DFT results

r²SCAN predicts that Cd2SeTe (R3m) has a volume of 32.0 Å³/atom.